Simulation summary

Within HSE06 + SOC, the junction between AlAsSb (Sb content 75%) and ZnTe (substrate: GaSb(110)) (remark: this method failed a lab check: barrier for electrons) is found to have a conduction band step from AlAs₀.₂₅Sb₀.₇₅ to ZnTe of 0.164 eV.
Within HSE06 + SOC, the junction between InGaAs (In content 87.5%) and Al₀.₅Ga₀.₅As₀.₅Sb₀.₅ (substrate: In₀.₃₇₅Al₀.₆₂₅As(001)) is found to have a conduction band step from In₀.₈₇₅Ga₀.₁₂₅As to Al₀.₅Ga₀.₅As₀.₅Sb₀.₅ of 1.16 eV, a valence band step from Al₀.₅Ga₀.₅As₀.₅Sb₀.₅ to In₀.₈₇₅Ga₀.₁₂₅As of -0.0767 eV, a calculated bandgap of In₀.₈₇₅Ga₀.₁₂₅As of 0.376 eV and a calculated bandgap of Al₀.₅Ga₀.₅As₀.₅Sb₀.₅ of 1.46 eV.
the junction between GaAsP (P content 18.75%) and AlAsP (P content 62.5%) (substrate: GaAs(001)) was studied in HSE06 + SOC, where its conduction band step from GaAs₀.₈₁₂₅P₀.₁₈₇₅ to AlAs₀.₃₇₅P₀.₆₂₅ equals -0.282 eV, its valence band step from AlAs₀.₃₇₅P₀.₆₂₅ to GaAs₀.₈₁₂₅P₀.₁₈₇₅ equals 0.718 eV, its calculated bandgap of GaAs₀.₈₁₂₅P₀.₁₈₇₅ equals 1.46 eV and its calculated bandgap of AlAs₀.₃₇₅P₀.₆₂₅ equals 1.90 eV.
the junction between HgCdTe (Hg content 68.75%) and Hg₀.₁₈₇₅Zn₀.₅Cd₀.₃₁₂₅Te (substrate: CdTe(001)) was studied in HSE06 + SOC, where its conduction band step from Hg₀.₆₈₇₅Cd₀.₃₁₂₅Te to Hg₀.₁₈₇₅Zn₀.₅Cd₀.₃₁₂₅Te equals 0.711 eV, its valence band step from Hg₀.₁₈₇₅Zn₀.₅Cd₀.₃₁₂₅Te to Hg₀.₆₈₇₅Cd₀.₃₁₂₅Te equals 0.155 eV, its calculated bandgap of Hg₀.₆₈₇₅Cd₀.₃₁₂₅Te equals 0.105 eV and its calculated bandgap of Hg₀.₁₈₇₅Zn₀.₅Cd₀.₃₁₂₅Te equals 0.972 eV.
Within a dielectric-dependent hybrid + SOC, the junction between CaSn₀.₅Ge₀.₅O₃ and PbTiO₃ (substrate: CaTiO₃(001)) (remark: this method failed a lab check: barrier for electrons) is found to have a conduction band step from CaSn₀.₅Ge₀.₅O₃ to PbTiO₃ of -0.754 eV.
the junction between InGaAs (In content 68.75%) and Al₀.₈₁₂₅Ga₀.₁₈₇₅As₀.₃₇₅Sb₀.₆₂₅ (substrate: In₀.₇₅Al₀.₂₅As(001)) was studied in HSE06 + SOC, where its conduction band step from In₀.₆₈₇₅Ga₀.₃₁₂₅As to Al₀.₈₁₂₅Ga₀.₁₈₇₅As₀.₃₇₅Sb₀.₆₂₅ equals 1.14 eV, its valence band step from Al₀.₈₁₂₅Ga₀.₁₈₇₅As₀.₃₇₅Sb₀.₆₂₅ to In₀.₆₈₇₅Ga₀.₃₁₂₅As equals -0.0900 eV, its calculated bandgap of In₀.₆₈₇₅Ga₀.₃₁₂₅As equals 0.405 eV and its calculated bandgap of Al₀.₈₁₂₅Ga₀.₁₈₇₅As₀.₃₇₅Sb₀.₆₂₅ equals 1.46 eV.
Within a dielectric-dependent hybrid + SOC, the junction between AgSbO₃ and NaSbO₃ (substrate: SrTiO₃(001)) (remark: this method failed a lab check: barrier for electrons) is found to have a conduction band step from AgSbO₃ to NaSbO₃ of 0.917 eV.
Within HSE06 + SOC, the junction between InGaAs (In content 93.75%) and InGaSb (In content 31.25%) (substrate: In₀.₈₇₅Al₀.₁₂₅As(001)) is found to have a conduction band step from In₀.₉₃₇₅Ga₀.₀₆₂₅As to In₀.₃₁₂₅Ga₀.₆₈₇₅Sb of 0.848 eV, a valence band step from In₀.₃₁₂₅Ga₀.₆₈₇₅Sb to In₀.₉₃₇₅Ga₀.₀₆₂₅As of -0.787 eV, a calculated bandgap of In₀.₉₃₇₅Ga₀.₀₆₂₅As of 0.322 eV and a calculated bandgap of In₀.₃₁₂₅Ga₀.₆₈₇₅Sb of 0.383 eV.
Within a dielectric-dependent hybrid + SOC, the junction between BaHf₀.₂₅Ti₀.₇₅O₃ and SrSnO₃ (substrate: BaHf₀.₂₅Ti₀.₇₅O₃(001)) (remark: this method failed a lab check: barrier for electrons) is found to have a conduction band step from BaHf₀.₂₅Ti₀.₇₅O₃ to SrSnO₃ of 0.160 eV.
Within HSE06 + SOC, the junction between AlGaN (Al content 18.75%) and AlGaN (Al content 75%) (substrate: Al₀.₁₈₇₅Ga₀.₈₁₂₅N(101̄0)) is found to have a conduction band step from Al₀.₁₈₇₅Ga₀.₈₁₂₅N to Al₀.₇₅Ga₀.₂₅N of 0.601 eV, a calculated bandgap of Al₀.₁₈₇₅Ga₀.₈₁₂₅N of 3.62 eV and a calculated bandgap of Al₀.₇₅Ga₀.₂₅N of 4.65 eV.
Within a dielectric-dependent hybrid + SOC, β-Ga2O3/β-Al1.25Ga0.75O3 on β-Al1.25Ga0.75O3(010) is found to have a conduction band step from β-Ga₂O₃ to β-Al₁.₂₅Ga₀.₇₅O₃ of 1.41 eV, a calculated bandgap of β-Ga₂O₃ of 5.26 eV and a calculated bandgap of β-Al₁.₂₅Ga₀.₇₅O₃ of 6.74 eV.
Within a dielectric-dependent hybrid + SOC, β-Al0.5In0.25Ga1.25O3/β-Al1.25In0.5Ga0.25O3 on β-Al1.25In0.5Ga0.25O3(−201) is found to have a conduction band step from β-Al₀.₅In₀.₂₅Ga₁.₂₅O₃ to β-Al₁.₂₅In₀.₅Ga₀.₂₅O₃ of 0.400 eV, a calculated bandgap of β-Al₀.₅In₀.₂₅Ga₁.₂₅O₃ of 5.12 eV and a calculated bandgap of β-Al₁.₂₅In₀.₅Ga₀.₂₅O₃ of 5.59 eV.
the junction between InGaAs (In content 37.5%) and InGaAs (In content 25%) (substrate: In₀.₂₅Al₀.₇₅As(001)) was studied in HSE06 + SOC, where its conduction band step from In₀.₃₇₅Ga₀.₆₂₅As to In₀.₂₅Ga₀.₇₅As equals 0.0687 eV, its valence band step from In₀.₂₅Ga₀.₇₅As to In₀.₃₇₅Ga₀.₆₂₅As equals 0.0276 eV, its calculated bandgap of In₀.₃₇₅Ga₀.₆₂₅As equals 0.764 eV and its calculated bandgap of In₀.₂₅Ga₀.₇₅As equals 0.860 eV.
the junction between CaSnO₃ and PbTi₀.₂₅Ge₀.₇₅O₃ (substrate: SrHf₀.₂₅Ti₀.₇₅O₃(001)) was studied in a dielectric-dependent hybrid + SOC (remark: this method failed a lab check: barrier for electrons), where its conduction band step from CaSnO₃ to PbTi₀.₂₅Ge₀.₇₅O₃ equals -0.756 eV.
Within HSE06 + SOC, the junction between ZnSTe (Te content 25%) and ZnSSe (Se content 68.75%) (substrate: ZnS₀.₅₆₂₅Se₀.₄₃₇₅(001)) is found to have a conduction band step from ZnS₀.₇₅Te₀.₂₅ to ZnS₀.₃₁₂₅Se₀.₆₈₇₅ of -0.0873 eV, a valence band step from ZnS₀.₃₁₂₅Se₀.₆₈₇₅ to ZnS₀.₇₅Te₀.₂₅ of 0.346 eV, a calculated bandgap of ZnS₀.₇₅Te₀.₂₅ of 2.30 eV and a calculated bandgap of ZnS₀.₃₁₂₅Se₀.₆₈₇₅ of 2.56 eV.
Within a dielectric-dependent hybrid + SOC, β-Al0.5In0.25Ga1.25O3/β-AlIn0.5Ga0.5O3 on β-Ga2O3(−201) is found to have a conduction band step from β-Al₀.₅In₀.₂₅Ga₁.₂₅O₃ to β-AlIn₀.₅Ga₀.₅O₃ of 0.0249 eV, a calculated bandgap of β-Al₀.₅In₀.₂₅Ga₁.₂₅O₃ of 5.18 eV and a calculated bandgap of β-AlIn₀.₅Ga₀.₅O₃ of 5.13 eV.
the junction between In₀.₆₈₇₅Ga₀.₃₁₂₅As₀.₈₁₂₅P₀.₁₈₇₅ and InAsP (P content 81.25%) (substrate: InP(001)) was studied in HSE06 + SOC, where its conduction band step from In₀.₆₈₇₅Ga₀.₃₁₂₅As₀.₈₁₂₅P₀.₁₈₇₅ to InAs₀.₁₈₇₅P₀.₈₁₂₅ equals 0.232 eV, its valence band step from InAs₀.₁₈₇₅P₀.₈₁₂₅ to In₀.₆₈₇₅Ga₀.₃₁₂₅As₀.₈₁₂₅P₀.₁₈₇₅ equals 0.274 eV, its calculated bandgap of In₀.₆₈₇₅Ga₀.₃₁₂₅As₀.₈₁₂₅P₀.₁₈₇₅ equals 0.660 eV and its calculated bandgap of InAs₀.₁₈₇₅P₀.₈₁₂₅ equals 1.17 eV.
the junction between GaN and In₀.₁₂₅Al₀.₈₁₂₅Ga₀.₀₆₂₅N (substrate: GaN(0001)) was studied in HSE06 + SOC, where its conduction band step from GaN to In₀.₁₂₅Al₀.₈₁₂₅Ga₀.₀₆₂₅N equals 0.560 eV, its calculated bandgap of GaN equals 3.22 eV and its calculated bandgap of In₀.₁₂₅Al₀.₈₁₂₅Ga₀.₀₆₂₅N equals 4.22 eV.
the junction between InAs and InAlP (In content 81.25%) (substrate: InP(001)) was studied in HSE06 + SOC, where its conduction band step from InAs to In₀.₈₁₂₅Al₀.₁₈₇₅P equals 0.722 eV, its valence band step from In₀.₈₁₂₅Al₀.₁₈₇₅P to InAs equals 0.635 eV, its calculated bandgap of InAs equals 0.319 eV and its calculated bandgap of In₀.₈₁₂₅Al₀.₁₈₇₅P equals 1.68 eV.
Within HSE06 + SOC, the junction between InGaN (In content 6.25%) and AlN (substrate: Al₀.₈₇₅Ga₀.₁₂₅N(0001)) is found to have a conduction band step from In₀.₀₆₂₅Ga₀.₉₃₇₅N to AlN of 1.63 eV, a calculated bandgap of In₀.₀₆₂₅Ga₀.₉₃₇₅N of 3.00 eV and a calculated bandgap of AlN of 5.57 eV.
Within HSE06 + SOC, the junction between In₀.₃₁₂₅Ga₀.₆₈₇₅As₀.₇₅Sb₀.₂₅ and In₀.₁₂₅Al₀.₇₅Ga₀.₁₂₅As₀.₆₈₇₅Sb₀.₃₁₂₅ (substrate: InP(001)) is found to have a conduction band step from In₀.₃₁₂₅Ga₀.₆₈₇₅As₀.₇₅Sb₀.₂₅ to In₀.₁₂₅Al₀.₇₅Ga₀.₁₂₅As₀.₆₈₇₅Sb₀.₃₁₂₅ of 0.781 eV, a valence band step from In₀.₁₂₅Al₀.₇₅Ga₀.₁₂₅As₀.₆₈₇₅Sb₀.₃₁₂₅ to In₀.₃₁₂₅Ga₀.₆₈₇₅As₀.₇₅Sb₀.₂₅ of 0.334 eV, a calculated bandgap of In₀.₃₁₂₅Ga₀.₆₈₇₅As₀.₇₅Sb₀.₂₅ of 0.495 eV and a calculated bandgap of In₀.₁₂₅Al₀.₇₅Ga₀.₁₂₅As₀.₆₈₇₅Sb₀.₃₁₂₅ of 1.61 eV.
the junction between SiGe (Ge content 90.625%) and SiGe (Ge content 68.75%) (substrate: Si₀.₃₇₅Ge₀.₆₂₅(001)) was studied in HSE06 + SOC, where its conduction band step from Si₀.₀₉₃₇₅Ge₀.₉₀₆₂₅ to Si₀.₃₁₂₅Ge₀.₆₈₇₅ equals -0.0873 eV, its valence band step from Si₀.₃₁₂₅Ge₀.₆₈₇₅ to Si₀.₀₉₃₇₅Ge₀.₉₀₆₂₅ equals 0.229 eV, its calculated bandgap of Si₀.₀₉₃₇₅Ge₀.₉₀₆₂₅ equals 0.802 eV and its calculated bandgap of Si₀.₃₁₂₅Ge₀.₆₈₇₅ equals 0.944 eV.
the junction between InGaAs (In content 93.75%) and InP (substrate: AlAs₀.₃₇₅Sb₀.₆₂₅(001)) was studied in HSE06 + SOC, where its conduction band step from In₀.₉₃₇₅Ga₀.₀₆₂₅As to InP equals 0.466 eV, its valence band step from InP to In₀.₉₃₇₅Ga₀.₀₆₂₅As equals 0.417 eV, its calculated bandgap of In₀.₉₃₇₅Ga₀.₀₆₂₅As equals 0.334 eV and its calculated bandgap of InP equals 1.22 eV.
In0.75Ga0.25As/GaSb on AlAs0.25Sb0.75(001) was studied in HSE06 + SOC, where its conduction band step from In₀.₇₅Ga₀.₂₅As to GaSb equals 0.935 eV, its valence band step from GaSb to In₀.₇₅Ga₀.₂₅As equals -0.605 eV, its calculated bandgap of In₀.₇₅Ga₀.₂₅As equals 0.319 eV and its calculated bandgap of GaSb equals 0.650 eV.
Zn0.375Cd0.625Se/Hg0.5Cd0.5S0.875Se0.125 on InP(001) was studied in HSE06 + SOC, where its conduction band step from Zn₀.₃₇₅Cd₀.₆₂₅Se to Hg₀.₅Cd₀.₅S₀.₈₇₅Se₀.₁₂₅ equals -0.708 eV, its valence band step from Hg₀.₅Cd₀.₅S₀.₈₇₅Se₀.₁₂₅ to Zn₀.₃₇₅Cd₀.₆₂₅Se equals 0.166 eV, its calculated bandgap of Zn₀.₃₇₅Cd₀.₆₂₅Se equals 1.62 eV and its calculated bandgap of Hg₀.₅Cd₀.₅S₀.₈₇₅Se₀.₁₂₅ equals 1.08 eV.
Within HSE06 + SOC, the junction between InGaAs (In content 62.5%) and GaAsSb (Sb content 93.75%) (substrate: InP(110)) is found to have a conduction band step from In₀.₆₂₅Ga₀.₃₇₅As to GaAs₀.₀₆₂₅Sb₀.₉₃₇₅ of 0.678 eV, a valence band step from GaAs₀.₀₆₂₅Sb₀.₉₃₇₅ to In₀.₆₂₅Ga₀.₃₇₅As of -0.803 eV, a calculated bandgap of In₀.₆₂₅Ga₀.₃₇₅As of 0.553 eV and a calculated bandgap of GaAs₀.₀₆₂₅Sb₀.₉₃₇₅ of 0.428 eV.
Within HSE06 + SOC, GaAs0.9375P0.0625/In0.25Al0.125Ga0.625As on GaAs(001) is found to have a conduction band step from GaAs₀.₉₃₇₅P₀.₀₆₂₅ to In₀.₂₅Al₀.₁₂₅Ga₀.₆₂₅As of -0.140 eV, a valence band step from In₀.₂₅Al₀.₁₂₅Ga₀.₆₂₅As to GaAs₀.₉₃₇₅P₀.₀₆₂₅ of -0.0590 eV, a calculated bandgap of GaAs₀.₉₃₇₅P₀.₀₆₂₅ of 1.35 eV and a calculated bandgap of In₀.₂₅Al₀.₁₂₅Ga₀.₆₂₅As of 1.16 eV.
Within HSE06 + SOC, the junction between ZnCdSe (Zn content 37.5%) and Zn₀.₁₂₅Cd₀.₁₈₇₅Mg₀.₆₈₇₅Se (substrate: InP(001)) is found to have a conduction band step from Zn₀.₃₇₅Cd₀.₆₂₅Se to Zn₀.₁₂₅Cd₀.₁₈₇₅Mg₀.₆₈₇₅Se of 0.681 eV, a valence band step from Zn₀.₁₂₅Cd₀.₁₈₇₅Mg₀.₆₈₇₅Se to Zn₀.₃₇₅Cd₀.₆₂₅Se of 0.555 eV, a calculated bandgap of Zn₀.₃₇₅Cd₀.₆₂₅Se of 1.62 eV and a calculated bandgap of Zn₀.₁₂₅Cd₀.₁₈₇₅Mg₀.₆₈₇₅Se of 2.85 eV.
the junction between β-(Al₀.₂₅Ga₀.₇₅)₂O₃ and β-Al₁.₅In₀.₂₅Ga₀.₂₅O₃ (substrate: β-Ga₂O₃(001)) was studied in a dielectric-dependent hybrid + SOC, where its conduction band step from β-(Al0.25Ga0.75)2O3 to β-Al1.5In0.25Ga0.25O3 equals 0.520 eV, its calculated bandgap of β-(Al0.25Ga0.75)2O3 equals 5.39 eV and its calculated bandgap of β-Al₁.₅In₀.₂₅Ga₀.₂₅O₃ equals 6.21 eV.
the junction between In₀.₁₂₅Ga₀.₈₇₅As₀.₆₂₅Sb₀.₃₇₅ and Al₀.₄₃₇₅Ga₀.₅₆₂₅As₀.₄₃₇₅Sb₀.₅₆₂₅ (substrate: InP(001)) was studied in HSE06 + SOC, where its conduction band step from In₀.₁₂₅Ga₀.₈₇₅As₀.₆₂₅Sb₀.₃₇₅ to Al₀.₄₃₇₅Ga₀.₅₆₂₅As₀.₄₃₇₅Sb₀.₅₆₂₅ equals 0.591 eV, its valence band step from Al₀.₄₃₇₅Ga₀.₅₆₂₅As₀.₄₃₇₅Sb₀.₅₆₂₅ to In₀.₁₂₅Ga₀.₈₇₅As₀.₆₂₅Sb₀.₃₇₅ equals 0.0965 eV, its calculated bandgap of In₀.₁₂₅Ga₀.₈₇₅As₀.₆₂₅Sb₀.₃₇₅ equals 0.596 eV and its calculated bandgap of Al₀.₄₃₇₅Ga₀.₅₆₂₅As₀.₄₃₇₅Sb₀.₅₆₂₅ equals 1.28 eV.
Within HSE06 + SOC, CdSe/CdSe0.75Te0.25 on ZnTe(001) is found to have a conduction band step from CdSe to CdSe₀.₇₅Te₀.₂₅ of 0.100 eV, a valence band step from CdSe₀.₇₅Te₀.₂₅ to CdSe of -0.345 eV, a calculated bandgap of CdSe of 1.38 eV and a calculated bandgap of CdSe₀.₇₅Te₀.₂₅ of 1.14 eV.
Within HSE06 + SOC, Ge0.875Sn0.125/Si0.21875Ge0.65625Sn0.125 on Ge0.875Sn0.125(001) is found to have a conduction band step from Ge₀.₈₇₅Sn₀.₁₂₅ to Si₀.₂₁₈₇₅Ge₀.₆₅₆₂₅Sn₀.₁₂₅ of 0.282 eV, a valence band step from Si₀.₂₁₈₇₅Ge₀.₆₅₆₂₅Sn₀.₁₂₅ to Ge₀.₈₇₅Sn₀.₁₂₅ of 0.106 eV, a calculated bandgap of Ge₀.₈₇₅Sn₀.₁₂₅ of 0.268 eV and a calculated bandgap of Si₀.₂₁₈₇₅Ge₀.₆₅₆₂₅Sn₀.₁₂₅ of 0.656 eV.